{"formula": "C5H5NOS", "sg": "Pna21, no. 33", "xc": "r2SCAN+rVV10", "calculated electronic band gap [eV]": 3.0}
{"formula": "Cs2Pr2NpSe6", "sg": "C2/m, no. 12", "xc": "HSE06", "remark": "4f levels left out", "calculated electronic band gap [eV]": 2.4}
{"formula": "Li4TiOsO6", "sg": "C2, no. 5", "xc": "r²SCAN", "calculated electronic band gap [eV]": 1.1}
{"formula": "Mg14NiCrO16", "sg": "P4/mmm, no. 123", "xc": "HSE06", "calculated electronic band gap [eV]": 0.0}
{"formula": "Ba4B8TeO19", "sg": "Cc, no. 9", "xc": "HSE06", "calculated electronic band gap [eV]": 5.7}
{"formula": "KGeBrF2", "sg": "P21/m", "xc": "r2SCAN+rVV10", "calculated electronic band gap [eV]": 3.9}
{"formula": "Pd12Au3Sb", "sg": "P4/mmm, no. 123", "xc": "HSE06", "calculated electronic band gap [eV]": 0.0}
{"formula": "TlCrBrCl2", "sg": "P4/mmm", "xc": "HSE06", "calculated electronic band gap [eV]": 0.0}
{"formula": "Sc5TiAu6", "sg": "Immm, no. 71", "xc": "r²SCAN", "calculated electronic band gap [eV]": 0.0}
{"formula": "Sm2(C4O4)3·4H2O", "sg": "P21/c, no. 14", "xc": "HSE06", "remark": "4f levels left out", "calculated electronic band gap [eV]": 4.0}
{"formula": "Li4TcH6", "sg": "C2/c, no. 15", "xc": "HSE06", "calculated electronic band gap [eV]": 1.5}
{"formula": "BaAuF4", "sg": "I4/mcm, no. 140", "xc": "HSE06", "calculated electronic band gap [eV]": 3.0}